First-principles data

Q: What does HSE give for LuNiAl in P-62m, hexagonal (cell and coordinates from the r²SCAN meta-GGA)?
A: The G/A (ballistic) across (0001) is 0.780 ×10¹⁵ S/m², the G/A (ballistic) across (10-10) is 0.439 ×10¹⁵ S/m², the G/A (ballistic) across (11-20) is 0.445 ×10¹⁵ S/m² and the G/A (ballistic) across (10-11) is 0.769 ×10¹⁵ S/m².

Task: estimate the r2SCAN with HSE06 band edges result for Au on the Si site in 4H-SiC in P63mc, hexagonal (at the 2b Wyckoff position with 4 C nearest neighbours, average distance 1.89 Å).
Answer: highest stable defect charge state 2 e and lowest thermodynamically stable charge state -3 e

Task: estimate the r2SCAN+rVV10 result for Cu adatom on freestanding monolayer 1T-SnS2 (remark: not checked against measurements).
Answer: binding energy of the free neutral atom to the sheet (positive if bound) 3.21 eV

Q: What does HSE give for polar orthorhombic (Pca21) ZrO2 with Al on 12.5% of the cation sites, Ge on 6.25% of the cation sites and compensating vacancies on 3.12% of the O sites (stress-free, one quasi-random Zr26Al4Ge2O62 cell, single domain, axis 1 the long one and 3 along the polarization as counted from fluorite) (remark: not checked against measurements; the polar phase is strongly distorted)?
A: The elastic constant C44 is 60 GPa, the elastic constant C55 is 21 GPa and the elastic constant C66 is 73 GPa.